DFT results

hafnium niobium oxide (HfNbO4) in #115 was studied in DFT (PBE) (remark: doubtful: it includes the strain energy of another functional's geometry), where its formation energy equals -2.83 eV atom⁻¹. Tl3BiSe3 in R3m was studied in SevenNet-l3i5 (machine-learned potential), where its formation energy equals -0.36 eV atom⁻¹. silver gold selenide (AgAuSe) in #70 was studied in PBE+D3(BJ), where its formation energy equals 0.07 eV atom⁻¹. Within DFT (PBE), strontium iron nickel boride (SrFe3NiB) in #191 is found to have a formation energy of 0.06 eV atom⁻¹. Within DFT (PBEsol), ZrSi4C5 in P3m1 is found to have a formation energy of -0.11 eV atom⁻¹. scandium aluminum nitride (ScAlN2) in #160 was studied in DFT (r2SCAN), where its formation energy equals -1.64 eV atom⁻¹. MgZnAl4O8 in Cm was studied in DFT (r2SCAN), where its formation energy equals -2.97 eV atom⁻¹. Within PET-OMAD-S (machine-learned potential), Hf4Se3S5 in #8 (50% unlike-species pairs, Cm ordering) (remark: doubtful: it includes the strain energy of another functional's geometry) is found to have a formation energy of -1.50 eV atom⁻¹. Within DFT (PBEsol), thallium tantalum sulfide (TlTaS3) in #62 (remark: doubtful: it includes the strain energy of another functional's geometry) is found to have a formation energy of -0.80 eV atom⁻¹. Within PET-OMat-S (machine-learned potential), Al2B3P5 in #160 is found to have a formation energy of -0.26 eV atom⁻¹. the Ta-Ti-Re compound TaTiRe2 in #10 was studied in PET-MAD-S 1.6 (machine-learned potential), where its formation energy equals -0.31 eV atom⁻¹. Within DFT (PBE), NbW3AlN5 in P3m1 is found to have a formation energy of -0.40 eV atom⁻¹.